Relaxed structures from a DFT study of Ge on As's site in Al8SbAs7 (F-43m)

They can include metastable forms and reference structures, such as a clean host or a free molecule. Learned potentials proposed many of the starting structures, and made any amorphous part.

A periodic cell (Al32As27GeSb4, charge -1), relaxed in r2SCAN:
64
Lattice="0 11.485 0 -11.485 0 0 0 0 11.485" pbc="T T T"
As -2.867 2.873 0.001
As -8.609 8.616 0.001
Al -4.311 1.429 1.426
Al -1.428 4.318 1.426
Al -10.056 7.173 1.424
Al -7.166 10.057 1.426
Al -9.984 1.5 1.491
Al -7.235 4.248 1.497
Al -4.247 7.235 1.507
Al -1.496 9.987 1.495
As -2.873 0.002 2.871
As -5.724 2.864 2.855
As -0.003 2.873 2.865
As -2.865 5.722 2.864
As -8.619 5.761 2.853
As -11.48 8.611 2.871
As -5.76 8.62 2.862
As -8.612 11.48 2.866
Al -7.237 1.506 4.239
Al -9.977 4.248 4.239
Al -1.508 7.236 4.246
Al -4.248 9.975 4.247
Al -1.427 1.427 4.309
Al -4.334 4.325 4.331
Al -7.157 7.151 4.329
Al -10.057 10.056 4.31
As -11.48 0.005 5.739
Sb -5.738 0.005 5.737
As -8.612 2.871 5.749
As -2.857 2.863 5.722
Sb -11.48 5.746 5.737
Ge -5.731 5.752 5.729
As -8.619 8.626 5.722
As -2.863 8.62 5.76
Al -7.141 4.342 7.139
Al -10.048 1.436 7.163
Al -4.241 1.506 7.235
Al -1.499 4.248 7.233
Al -9.977 7.241 7.234
Al -4.331 7.15 7.156
Al -7.234 9.982 7.232
Al -1.426 10.056 7.165
As -8.607 0.011 8.605
As -11.472 2.875 8.607
As -5.751 2.871 8.611
As -8.612 5.732 8.611
As -2.855 5.761 8.617
As -5.723 8.626 8.617
As -0.002 8.616 8.609
As -2.867 11.479 8.61
Al -7.163 1.435 10.046
Al -1.493 1.5 9.982
Al -4.24 4.249 9.975
Al -10.048 4.321 10.046
Al -7.234 7.242 9.976
Al -9.982 9.991 9.981
Al -1.425 7.173 10.056
Al -4.313 10.057 10.056
Sb -11.482 0.001 11.48
As -5.741 0.005 11.481
As -8.609 2.875 11.47
As -11.48 5.741 11.48
Sb -5.737 5.745 11.477
As -2.873 8.612 11.48

A periodic cell (Al32As27GeSb4, charge -1), relaxed in r2SCAN:
64
Lattice="0 11.485 0 -11.485 0 0 0 0 11.485" pbc="T T T"
Sb -5.767 5.737 0
As -0.002 5.74 0
As -8.61 8.614 0.001
Al -1.443 4.307 1.432
Al -10.054 7.177 1.43
Al -7.171 10.059 1.429
Al -4.332 1.445 1.454
Al -9.977 1.493 1.488
Al -7.23 4.216 1.521
Al -4.25 7.218 1.494
Al -1.492 9.979 1.497
As -11.483 2.872 2.867
Ge -5.718 2.879 2.859
As -2.863 5.742 2.884
As -8.618 5.761 2.857
As -11.47 8.616 2.869
As -5.739 8.616 2.869
As -8.612 11.475 2.874
As -2.856 11.482 2.859
Al -7.212 1.527 4.209
Al -9.977 4.251 4.246
Al -1.489 7.243 4.238
Al -4.243 10.003 4.248
Al -1.435 1.432 4.309
Al -4.334 4.287 4.294
Al -7.171 7.169 4.306
Al -10.046 10.055 4.301
As -11.479 -0.001 5.736
Sb -5.756 0.003 5.736
As -8.61 2.864 5.748
As -2.858 2.882 5.743
Sb -0.003 5.74 5.741
As -5.73 5.755 5.747
As -8.609 8.615 5.733
As -2.867 8.615 5.745
Al -10.047 1.435 7.168
Al -4.244 1.493 7.225
Al -1.492 4.242 7.247
Al -7.17 4.311 7.163
Al -9.986 7.236 7.232
Al -4.309 7.175 7.177
Al -7.227 9.989 7.235
Al -1.428 10.053 7.17
As -8.608 0.007 8.608
As -11.469 2.868 8.609
As -5.743 2.872 8.611
As -8.61 5.737 8.609
As -2.874 5.744 8.619
As -5.732 8.614 8.608
As -0.002 8.613 8.612
As -2.867 11.477 8.608
Al -1.49 1.5 9.98
Al -4.25 4.244 10.007
Al -10.056 4.309 10.048
Al -7.23 7.24 9.982
Al -9.984 9.993 9.987
Al -4.311 10.047 10.048
Al -7.168 1.43 10.058
Al -1.433 7.171 10.054
As -8.619 2.881 11.461
As -2.862 2.855 11.483
As -2.874 8.606 11.48
As -5.729 11.474 11.473
Sb -0.002 11.484 11.482

A periodic cell (Al32As27GeSb4, charge +1), relaxed in r2SCAN with forces of up to 0.14 eV/Å left:
64
Lattice="0 11.485 0 -11.485 0 0 0 0 11.485" pbc="T T T"
As -8.606 2.829 0.01
As -11.475 5.73 0.005
As -8.603 8.597 0.016
Sb -5.755 5.68 0.057
Al -4.308 1.419 1.389
Al -1.43 4.306 1.431
Al -10.05 7.161 1.43
Al -7.165 10.059 1.427
Al -10.008 1.488 1.503
Al -4.24 7.248 1.487
Al -1.489 9.961 1.478
Al -7.285 4.225 1.552
As -2.842 11.479 2.841
Ge -5.64 2.821 2.896
As -0.009 2.865 2.872
As -8.623 5.748 2.913
As -2.839 5.756 2.87
As -11.459 8.607 2.872
As -5.747 8.606 2.863
As -8.633 11.44 2.876
Al -7.302 1.571 4.166
Al -1.495 7.276 4.24
Al -4.242 10.008 4.205
Al -1.442 1.43 4.302
Al -10.012 4.24 4.26
Al -4.323 4.372 4.289
Al -7.168 7.188 4.329
Al -10.067 10.046 4.324
Sb -5.729 0.043 5.692
As -0.009 0.003 5.737
As -2.858 2.9 5.717
As -8.607 8.626 5.74
As -8.629 2.862 5.772
As -5.736 5.765 5.759
Sb -0.004 5.752 5.763
As -2.884 8.625 5.755
Al -10.061 1.418 7.174
Al -4.242 1.547 7.213
Al -7.166 4.31 7.161
Al -4.314 7.178 7.187
Al -9.973 7.26 7.248
Al -7.216 10.009 7.215
Al -1.434 10.064 7.167
Al -1.502 4.262 7.26
As -8.599 0.005 8.597
As -11.46 2.867 8.612
As -5.749 2.874 8.614
As -8.599 5.716 8.623
As -2.879 5.752 8.63
As -5.736 8.613 8.606
As -0.006 8.609 8.613
As -2.882 11.478 8.595
Al -7.16 1.414 10.047
Al -1.492 1.513 9.96
Al -4.246 4.237 9.993
Al -7.231 7.241 9.989
Al -9.967 9.983 9.963
Al -4.312 10.04 10.037
Al -10.04 4.31 10.068
Al -1.422 7.163 10.054
As -2.843 2.858 11.478
As -2.868 8.602 11.457
Sb -11.481 11.459 11.464
As -5.731 11.456 11.459

A periodic cell (Al32As27GeSb4, atomic moments summing to 0.5 μB), relaxed in r2SCAN with forces of up to 0.15 eV/Å left:
64
Lattice="0 11.485 0 -11.485 0 0 0 0 11.485" pbc="T T T"
As -11.479 5.733 0.002
Sb -5.761 5.696 0.039
As -8.603 8.6 0.009
Al -4.318 1.431 1.41
Al -1.434 4.303 1.43
Al -10.049 7.163 1.43
Al -7.167 10.056 1.426
Al -10 1.479 1.495
Al -7.267 4.208 1.539
Al -4.246 7.227 1.493
Al -1.491 9.964 1.486
As -2.851 11.481 2.846
Ge -5.671 2.845 2.885
As -0.004 2.866 2.871
As -8.622 5.746 2.892
As -2.848 5.748 2.875
As -11.465 8.607 2.87
As -5.746 8.608 2.865
As -8.627 11.453 2.873
Al -7.269 1.549 4.182
Al -1.492 7.255 4.24
Al -4.244 10.003 4.221
Al -1.44 1.43 4.305
Al -10.001 4.242 4.259
Al -4.322 4.333 4.295
Al -7.167 7.174 4.319
Al -10.059 10.046 4.313
Sb -5.745 0.027 5.707
As -0.002 0 5.737
As -2.855 2.891 5.733
As -8.606 8.619 5.735
As -2.878 8.621 5.748
As -8.625 2.862 5.763
Sb -0.005 5.749 5.758
As -5.732 5.758 5.756
Al -10.055 1.424 7.173
Al -4.245 1.517 7.215
Al -7.167 4.307 7.162
Al -9.974 7.244 7.241
Al -4.311 7.178 7.183
Al -7.219 9.998 7.223
Al -1.431 10.055 7.167
Al -1.495 4.25 7.257
As -8.604 0.002 8.602
As -11.466 2.864 8.613
As -5.745 2.87 8.611
As -8.603 5.723 8.618
As -2.876 5.748 8.626
As -5.737 8.609 8.609
As -0.002 8.608 8.611
As -2.88 11.474 8.597
Al -7.165 1.418 10.049
Al -1.492 1.497 9.966
Al -4.247 4.238 9.999
Al -7.225 7.228 9.992
Al -9.972 9.98 9.975
Al -4.312 10.038 10.041
Al -10.048 4.305 10.059
Al -1.426 7.166 10.054
As -8.616 2.845 11.48
As -2.849 2.856 11.475
As -2.873 8.598 11.469
As -5.731 11.463 11.461
Sb -0.002 11.462 11.469

A periodic cell (Al64As55GeSb8, charge +1), relaxed in r2SCAN:
128
Lattice="-11.485 0 11.485 0 11.485 11.485 -11.485 11.485 0" pbc="T T T"
As -2.873 2.874 0.003
As -2.869 0.006 2.873
As -5.732 2.87 2.872
As -0.011 2.876 2.866
As -8.609 5.742 2.868
As -2.873 5.737 2.871
As -11.47 8.616 2.863
As -5.748 8.612 2.867
Al -4.309 4.31 4.31
Al -7.165 7.163 4.303
Al -10.059 10.053 4.306
Al -12.917 12.918 4.31
As -2.872 2.867 5.738
As -5.741 5.736 5.744
Sb -11.459 5.751 5.749
As -8.598 8.623 5.721
Sb -17.226 11.478 5.747
As -11.479 11.49 5.736
As -8.606 2.864 5.752
Sb -0.024 5.757 5.759
As -14.345 8.616 5.753
As -2.88 8.614 5.759
Al -7.165 4.3 7.176
Al -9.968 7.239 7.249
Al -4.315 7.162 7.176
Al -7.239 9.991 7.224
Al -12.907 10.055 7.172
Al -10.053 12.92 7.163
Al -15.727 12.969 7.24
Al -12.994 15.719 7.25
As -11.468 2.864 8.616
As -8.597 5.73 8.62
As -14.343 5.755 8.614
As -17.216 8.611 8.615
As -11.474 8.619 8.609
As -5.733 8.614 8.613
As -0.013 8.606 8.619
As -20.097 11.481 8.62
As -14.348 11.472 8.612
As -8.593 11.51 8.597
As -2.881 11.476 8.602
As -17.232 14.339 8.618
As -11.471 14.361 8.611
As -14.373 17.224 8.636
As -8.614 17.222 8.617
Al -10.06 4.31 10.05
Al -7.233 7.209 10.021
Al -15.79 10.041 10.047
Al -9.965 9.979 9.979
Al -12.963 12.958 9.983
Al -15.729 15.679 10.013
Al -12.905 7.173 10.051
Al -4.313 10.058 10.056
Al -18.653 12.899 10.061
Al -7.16 12.927 10.057
Al -10.047 15.799 10.058
Al -12.916 18.647 10.063
As -8.629 2.867 11.46
Sb -17.22 5.747 11.481
As -11.481 5.742 11.484
As -14.343 8.61 11.473
As -8.6 8.612 11.493
As -2.883 8.602 11.478
As -17.213 11.462 11.472
Sb -11.458 11.478 11.476
As -5.74 11.486 11.487
Sb -0.024 11.473 11.466
As -14.33 14.328 11.496
As -8.607 14.358 11.479
Sb -17.213 17.176 11.537
As -11.485 17.219 11.491
As -8.615 20.091 11.488
Al -12.92 4.316 12.912
Al -10.065 7.184 12.912
Al -18.651 10.045 12.898
Al -7.164 10.054 12.923
Al -15.782 12.864 12.931
Al -4.307 12.917 12.916
Al -12.911 15.786 12.926
Al -10.049 18.651 12.913
Al -15.725 7.237 12.975
Al -12.955 9.966 12.974
Al -21.507 12.974 12.96
Al -9.977 12.977 12.982
Al -7.227 15.729 12.977
Al -15.724 18.706 13.014
Al -12.991 21.462 12.985
Al -18.804 15.651 13.066
As -20.119 11.472 14.319
Ge -17.121 14.385 14.334
As -8.633 5.78 14.357
As -11.471 8.609 14.364
As -14.316 11.458 14.356
As -8.607 11.476 14.36
As -11.478 14.349 14.359
As -14.321 17.231 14.375
As -17.228 20.097 14.365
Al -12.993 7.244 15.732
Al -15.728 9.977 15.726
Al -18.806 13.009 15.68
Al -7.23 12.975 15.734
Al -9.98 15.723 15.735
Al -21.506 15.751 15.731
Al -12.959 18.731 15.746
Al -15.725 21.47 15.739
Al -10.046 10.053 15.802
Al -12.906 12.912 15.8
Al -15.777 15.804 15.825
Al -18.651 18.657 15.809
As -11.479 11.48 17.232
Sb -17.223 11.555 17.161
As -20.109 14.397 17.224
As -14.319 14.367 17.24
As -17.211 17.247 17.244
As -20.098 20.095 17.228
Al -12.914 10.052 18.66
Al -10.045 12.907 18.661
Al -15.726 12.999 18.72
Al -12.955 15.733 18.738
Al -18.647 15.816 18.659
Al -21.475 18.721 18.73
Al -15.789 18.667 18.667
Al -18.72 21.465 18.729
As -17.231 14.366 20.096
Al -12.993 12.982 21.464
Al -15.725 15.737 21.471
Al -18.719 18.721 21.472
Al -21.478 21.463 21.475

A periodic cell (Al64As55GeSb8, atomic moments summing to 0.5 μB), relaxed in r2SCAN:
128
Lattice="-11.485 0 11.485 0 11.485 11.485 -11.485 11.485 0" pbc="T T T"
As -2.87 2.87 0.004
As -8.613 8.614 0.004
As -8.631 11.473 2.85
As -2.87 0.004 2.873
As -5.735 2.87 2.871
As -0.008 2.871 2.871
As -8.61 5.748 2.869
As -2.87 5.737 2.873
As -11.474 8.615 2.865
Al -4.309 4.311 4.311
Al -7.165 7.171 4.305
Al -10.057 10.054 4.305
Al -12.916 12.917 4.312
As -8.61 2.871 5.748
As -2.871 2.869 5.739
Sb -11.465 5.745 5.746
As -5.739 5.74 5.743
As -8.602 8.621 5.726
Sb -17.228 11.482 5.744
As -11.479 11.486 5.74
As -8.63 14.38 5.749
Sb -0.02 5.753 5.753
As -14.347 8.617 5.75
As -2.884 8.618 5.752
Al -7.168 4.307 7.176
Al -9.973 7.24 7.24
Al -4.311 7.17 7.177
Al -7.235 10.004 7.22
Al -12.907 10.053 7.174
Al -10.055 12.922 7.171
Al -15.731 12.975 7.238
Al -12.989 15.731 7.246
As -11.473 2.869 8.617
As -14.349 5.747 8.613
As -8.604 5.733 8.618
As -17.221 8.612 8.614
As -11.476 8.612 8.615
As -5.737 8.614 8.614
As -0.012 8.612 8.614
As -20.096 11.488 8.619
As -14.348 11.475 8.609
As -8.599 11.502 8.603
As -2.883 11.478 8.606
As -17.23 14.351 8.616
As -11.474 14.362 8.612
As -14.371 17.225 8.63
As -8.613 17.223 8.613
Al -7.233 7.215 10.013
Al -15.793 10.046 10.045
Al -9.972 9.989 9.983
Al -12.961 12.968 9.982
Al -15.731 15.705 10.013
Al -10.058 4.309 10.052
Al -12.914 7.175 10.052
Al -4.31 10.054 10.056
Al -18.651 12.909 10.062
Al -7.164 12.924 10.054
Al -10.05 15.801 10.055
Al -12.921 18.657 10.056
As -8.631 2.866 11.463
Sb -17.227 5.744 11.484
As -11.485 5.743 11.483
As -14.349 8.612 11.479
As -8.605 8.61 11.492
As -2.883 8.602 11.484
As -17.215 11.464 11.47
Sb -11.465 11.479 11.48
As -5.739 11.485 11.486
Sb -0.018 11.476 11.475
As -14.329 14.333 11.482
As -8.609 14.357 11.478
Sb -17.227 17.178 11.534
As -11.486 17.228 11.483
Al -12.916 4.313 12.915
Al -10.06 7.179 12.915
Al -18.651 10.055 12.907
Al -7.168 10.053 12.919
Al -15.783 12.888 12.919
Al -4.309 12.917 12.917
Al -12.918 15.796 12.916
Al -10.051 18.658 12.912
Al -15.728 7.237 12.977
Al -12.958 9.979 12.977
Al -21.495 12.974 12.964
Al -9.986 12.983 12.98
Al -7.233 15.733 12.979
Al -15.728 18.704 13.002
Al -12.986 21.469 12.981
Al -18.792 15.666 13.051
As -14.322 11.467 14.348
Ge -17.131 14.369 14.343
As -8.635 5.768 14.361
As -17.228 8.615 14.354
As -11.472 8.607 14.359
As -8.61 11.478 14.355
As -11.49 14.354 14.356
As -14.329 17.232 14.374
As -17.229 20.096 14.359
Al -12.988 7.247 15.734
Al -15.727 10 15.722
Al -18.788 13.023 15.684
Al -7.234 12.979 15.733
Al -9.987 15.73 15.729
Al -21.499 15.75 15.739
Al -12.961 18.73 15.741
Al -15.731 21.474 15.737
Al -10.048 10.053 15.797
Al -12.915 12.914 15.799
Al -15.784 15.802 15.817
Al -18.651 18.654 15.804
Sb -17.233 11.541 17.17
As -11.478 11.481 17.231
As -14.327 14.367 17.238
As -17.216 17.244 17.248
As -20.097 20.094 17.224
Al -12.919 10.056 18.657
Al -10.048 12.915 18.661
Al -15.727 12.993 18.708
Al -12.96 15.734 18.73
Al -18.651 15.806 18.656
Al -21.477 18.724 18.725
Al -15.793 18.668 18.665
Al -18.723 21.473 18.725
As -17.227 14.359 20.095
Al -12.986 12.98 21.466
Al -15.729 15.737 21.475
Al -18.722 18.724 21.473
Al -21.478 21.473 21.474

A periodic cell (Al64As55GeSb8, charge -1), relaxed in r2SCAN:
128
Lattice="-11.485 0 11.485 0 11.485 11.485 -11.485 11.485 0" pbc="T T T"
As -2.871 2.872 0.004
Sb -5.743 5.743 -0.002
As -8.612 8.616 0.007
As -2.871 0.004 2.871
As -5.738 2.87 2.871
As -8.616 5.747 2.871
As -2.871 5.737 2.87
As -11.479 8.613 2.871
As -5.747 8.616 2.871
As -8.619 11.47 2.884
As -11.482 14.355 2.872
Al -4.311 4.313 4.311
Al -7.173 7.178 4.309
Al -10.053 10.054 4.302
Al -12.912 12.919 4.309
As -8.616 2.87 5.748
As -2.871 2.87 5.738
As -5.742 5.743 5.743
Sb 0 5.74 5.739
As -14.356 8.611 5.747
As -8.615 8.613 5.738
As -2.875 8.616 5.744
Sb -17.228 11.483 5.744
As -11.484 11.483 5.743
Sb -5.76 11.483 5.743
As -8.621 14.345 5.758
Al -7.173 4.31 7.178
Al -9.989 7.234 7.235
Al -4.309 7.178 7.175
Al -7.23 9.99 7.238
Al -12.919 10.055 7.171
Al -10.054 12.924 7.174
Al -15.735 12.98 7.241
Al -12.979 15.736 7.239
As -8.614 0.006 8.616
As -11.479 2.871 8.613
As -5.747 2.871 8.618
As -14.355 5.748 8.612
As -8.614 5.736 8.614
As -2.874 5.746 8.614
As -17.223 8.613 8.614
As -11.489 8.614 8.612
As -5.737 8.613 8.613
As -0.007 8.614 8.614
As -14.354 11.478 8.614
As -8.615 11.489 8.613
As -2.875 11.483 8.61
As -11.479 14.356 8.614
As -5.748 14.356 8.609
As -8.613 17.222 8.613
Al -7.23 7.238 9.989
Al -9.988 9.992 9.992
Al -4.309 10.053 10.049
Al -7.173 12.919 10.05
Al -12.979 12.987 9.989
Al -15.732 15.734 10.006
Al -10.052 4.302 10.054
Al -12.917 7.173 10.054
Al -15.804 10.053 10.052
Al -18.659 12.916 10.068
Al -10.055 15.8 10.051
Al -12.919 18.659 10.054
Sb -11.484 0.004 11.488
As -8.617 2.882 11.473
As -11.484 5.743 11.484
Sb -5.759 5.743 11.483
As -14.354 8.613 11.478
As -8.614 8.612 11.49
As -2.874 8.613 11.48
As -17.217 11.476 11.477
Sb -11.486 11.483 11.484
As -5.742 11.484 11.484
As -14.348 14.345 11.482
As -8.616 14.356 11.48
As -11.486 17.227 11.485
Al -12.911 4.31 12.918
Al -10.053 7.174 12.924
Al -18.659 10.069 12.916
Al -7.173 10.05 12.918
Al -15.825 12.944 12.941
Al -4.31 12.917 12.915
Al -12.932 15.799 12.914
Al -10.055 18.662 12.913
Al -15.734 7.241 12.979
Al -12.979 9.989 12.987
Al -21.456 12.979 12.979
Al -9.996 12.981 12.981
Al -18.701 15.706 13.01
Al -7.238 15.735 12.978
Al -15.733 18.706 12.977
Al -12.978 21.474 12.976
As -8.62 5.756 14.347
As -14.35 11.482 14.344
As -11.479 8.613 14.356
As -5.747 8.608 14.356
As -8.616 11.479 14.356
Ge -17.219 14.351 14.356
As -11.497 14.356 14.355
As -14.351 17.228 14.365
Al -12.979 7.24 15.734
Al -15.734 10.008 15.732
Al -18.704 13.009 15.706
Al -7.239 12.978 15.735
Al -21.459 15.735 15.735
Al -9.997 15.731 15.731
Al -12.98 18.722 15.723
Al -15.736 21.472 15.732
Al -10.057 10.053 15.799
Al -12.934 12.916 15.796
Al -15.829 15.771 15.766
Al -18.662 18.647 15.798
As -8.615 8.613 17.223
As -11.489 11.485 17.227
As -14.353 14.368 17.226
As -17.22 17.235 17.235
Sb -11.488 17.227 17.227
Al -18.66 15.798 18.645
Al -12.92 10.055 18.659
Al -10.057 12.914 18.66
Al -15.734 12.981 18.704
Al -12.98 15.723 18.721
Al -21.478 18.722 18.722
Al -15.805 18.659 18.658
Al -18.726 21.475 18.725
Al -12.978 12.978 21.472
Al -15.735 15.733 21.47
Al -18.725 18.725 21.474
Al -21.477 21.477 21.477

A periodic cell (Al32As27GeSb4, charge +1), relaxed in HSE06:
64
Lattice="0 11.485 0 -11.485 0 0 0 0 11.485" pbc="T T T"
As -8.643 2.787 0
As -11.469 5.737 0.002
As -8.59 8.589 0.021
Sb -5.732 5.622 0.117
Al -4.262 1.407 1.346
Al -1.422 4.309 1.427
Al -10.051 7.166 1.431
Al -7.156 10.056 1.423
Al -10.052 1.447 1.495
Al -7.42 4.231 1.507
Al -4.239 7.231 1.51
Al -1.486 9.954 1.466
As -2.832 0 2.837
Ge -5.547 2.791 2.949
As -0.013 2.868 2.873
As -2.818 5.771 2.871
As -11.464 8.613 2.874
As -5.747 8.615 2.865
As -8.646 11.444 2.856
As -8.643 5.74 2.953
Al -7.39 1.61 4.126
Al -4.24 10.016 4.197
Al -1.433 1.432 4.31
Al -10.053 4.244 4.292
Al -4.262 4.394 4.33
Al -7.152 7.189 4.335
Al -1.485 7.271 4.256
Al -10.066 10.046 4.323
Sb -5.724 0.117 5.62
As -0.007 0 5.74
As -2.833 2.903 5.74
As -8.601 8.631 5.736
As -2.895 8.643 5.746
As -8.646 2.883 5.78
As -5.729 5.769 5.762
Sb -0.01 5.784 5.784
Al -10.066 1.416 7.178
Al -4.241 1.541 7.207
Al -7.156 4.314 7.167
Al -4.314 7.195 7.188
Al -7.212 10.04 7.185
Al -1.434 10.056 7.167
Al -1.485 4.273 7.271
Al -9.955 7.251 7.259
As -8.602 0.005 8.595
As -11.465 2.864 8.611
As -5.746 2.876 8.61
As -8.59 5.716 8.636
As -2.884 5.764 8.631
As -5.753 8.618 8.606
As 0 8.613 8.611
As -2.896 11.477 8.579
Al -7.151 1.406 10.035
Al -1.486 1.479 9.951
Al -4.239 4.23 9.992
Al -7.218 7.199 10.022
Al -9.957 9.965 9.972
Al -4.315 10.035 10.029
Al -10.053 4.306 10.057
Al -1.422 7.17 10.054
Sb -0.01 11.442 11.441
As -2.819 2.866 11.453
As -2.885 8.593 11.461
As -5.729 11.462 11.455

A periodic cell (Al32As27GeSb4, net moment 1 μB), relaxed in HSE06 with forces of up to 0.17 eV/Å left:
64
Lattice="0 11.485 0 -11.485 0 0 0 0 11.485" pbc="T T T"
As -11.475 5.734 0.001
Sb -5.741 5.692 0.043
As -8.606 8.6 0.008
Al -4.304 1.427 1.392
Al -1.431 4.306 1.428
Al -10.048 7.164 1.431
Al -7.169 10.051 1.425
Al -10.009 1.472 1.497
Al -7.287 4.217 1.527
Al -4.239 7.232 1.498
Al -1.49 9.972 1.484
As -2.854 0 2.853
Ge -5.653 2.832 2.899
As -0.008 2.866 2.868
As -8.623 5.744 2.905
As -2.84 5.755 2.869
As -11.469 8.608 2.87
As -5.746 8.61 2.865
As -8.633 11.449 2.864
Al -7.298 1.545 4.187
Al -1.489 7.251 4.246
Al -4.241 9.998 4.224
Al -1.434 1.428 4.307
Al -10.01 4.239 4.264
Al -4.307 4.35 4.3
Al -7.166 7.179 4.323
Al -10.059 10.045 4.312
Sb -5.737 0.04 5.694
As -2.859 2.883 5.731
As -8.611 8.618 5.738
As -2.875 8.621 5.748
As -0.001 11.482 5.739
As -8.631 2.87 5.768
As -5.735 5.76 5.757
Sb -0.005 5.753 5.753
Al -10.058 1.424 7.174
Al -4.242 1.512 7.222
Al -7.169 4.31 7.168
Al -1.492 4.251 7.248
Al -9.98 7.239 7.243
Al -4.31 7.179 7.181
Al -7.223 10.003 7.218
Al -1.43 10.053 7.168
As -8.61 0 8.603
As -11.469 2.865 8.613
As -5.747 2.87 8.61
As -8.605 5.726 8.619
As -2.872 5.751 8.619
As -5.74 8.609 8.611
As -0.004 8.609 8.611
As -2.875 11.473 8.597
Al -7.164 1.412 10.045
Al -1.489 1.489 9.97
Al -4.24 4.235 9.991
Al -7.229 7.22 10
Al -9.98 9.979 9.981
Al -4.31 10.04 10.039
Al -10.046 4.305 10.058
Al -1.425 7.166 10.054
As -8.619 2.832 11.481
As -2.841 2.863 11.468
As -2.871 8.603 11.467
As -5.734 11.46 11.462
Sb -0.004 11.468 11.468

A periodic cell (Al32As27GeSb4, charge -1), relaxed in HSE06:
64
Lattice="0 11.485 0 -11.485 0 0 0 0 11.485" pbc="T T T"
As -8.611 8.613 0.001
Al -1.44 4.308 1.43
Al -10.053 7.174 1.432
Al -7.17 10.061 1.425
Al -4.335 1.449 1.455
Al -9.978 1.492 1.492
Al -7.224 4.218 1.522
Al -4.248 7.223 1.496
Al -1.492 9.981 1.498
Ge -5.721 2.877 2.861
As 0 2.872 2.869
As -2.862 5.74 2.879
As -8.618 5.761 2.859
As -11.472 8.613 2.869
As -5.746 8.615 2.868
As -8.612 11.472 2.875
As -2.858 11.483 2.86
Al -7.211 1.527 4.212
Al -9.977 4.249 4.246
Al -1.492 7.241 4.238
Al -4.243 9.998 4.246
Al -1.436 1.43 4.309
Al -4.335 4.284 4.289
Al -7.17 7.165 4.31
Al -10.05 10.055 4.3
As -11.476 0.003 5.74
Sb -5.754 0.001 5.738
As -2.858 2.88 5.741
Sb 0 5.743 5.739
As -5.729 5.75 5.749
As -8.61 8.617 5.73
As -2.866 8.614 5.748
As -8.613 2.864 5.751
Al -10.047 1.44 7.172
Al -4.244 1.492 7.224
Al -1.492 4.242 7.241
Al -7.171 4.311 7.164
Al -9.985 7.237 7.231
Al -4.313 7.175 7.175
Al -7.227 9.988 7.234
Al -1.428 10.056 7.169
As -8.609 0.006 8.607
As -11.474 2.87 8.609
As -5.743 2.87 8.609
As -8.612 5.738 8.61
As -2.871 5.747 8.615
As -5.731 8.614 8.61
As -0.004 8.612 8.611
As -2.868 11.477 8.61
Al -1.492 1.5 9.983
Al -4.249 4.245 10.002
Al -10.053 4.304 10.049
Al -7.228 7.239 9.984
Al -9.986 9.991 9.987
Al -4.312 10.048 10.05
Al -7.172 1.432 10.056
Al -1.432 7.169 10.055
As -8.618 2.88 11.466
As -2.863 2.859 11.482
As -11.482 5.74 11.482
Sb -5.758 5.743 11.484
As -2.871 8.608 11.477
As -5.73 11.478 11.469
Sb 0 11.483 11.482

A periodic cell (Al32As27GeSb4, charge +1), relaxed in DD-RSH-CAM:
64
Lattice="0 11.485 0 -11.485 0 0 0 0 11.485" pbc="T T T"
As -8.642 2.788 0
As -11.469 5.737 0.002
As -8.59 8.589 0.022
Sb -5.735 5.623 0.116
Al -4.262 1.406 1.345
Al -1.422 4.309 1.427
Al -10.05 7.165 1.432
Al -7.157 10.057 1.424
Al -10.051 1.449 1.496
Al -7.415 4.228 1.511
Al -4.24 7.233 1.509
Al -1.486 9.953 1.467
As -2.832 0 2.837
Ge -5.551 2.796 2.943
As -0.013 2.868 2.873
As -2.817 5.771 2.871
As -11.462 8.613 2.874
As -5.748 8.615 2.864
As -8.646 11.442 2.857
As -8.643 5.741 2.952
Al -7.388 1.608 4.128
Al -4.241 10.016 4.197
Al -1.435 1.432 4.309
Al -10.051 4.243 4.29
Al -4.263 4.397 4.33
Al -7.153 7.189 4.334
Al -1.485 7.273 4.254
Al -10.066 10.046 4.324
Sb -5.726 0.114 5.623
As -0.007 0 5.739
As -2.833 2.904 5.739
As -8.601 8.631 5.736
As -2.895 8.643 5.747
As -8.646 2.882 5.781
As -5.729 5.77 5.763
Sb -0.01 5.783 5.784
Al -10.066 1.415 7.178
Al -4.242 1.542 7.207
Al -7.156 4.313 7.166
Al -4.314 7.194 7.189
Al -7.211 10.039 7.186
Al -1.434 10.056 7.167
Al -1.486 4.272 7.271
Al -9.955 7.253 7.26
As -8.601 0.005 8.595
As -11.463 2.864 8.611
As -5.747 2.876 8.611
As -8.59 5.715 8.635
As -2.884 5.764 8.632
As -5.752 8.618 8.606
As -0.001 8.612 8.612
As -2.896 11.477 8.58
Al -1.486 1.482 9.949
Al -7.152 1.406 10.036
Al -4.24 4.23 9.992
Al -7.218 7.202 10.02
Al -9.957 9.965 9.97
Al -4.315 10.035 10.029
Al -10.051 4.306 10.059
Al -1.421 7.169 10.055
Sb -0.01 11.442 11.442
As -2.819 2.866 11.453
As -2.884 8.593 11.46
As -5.729 11.461 11.454
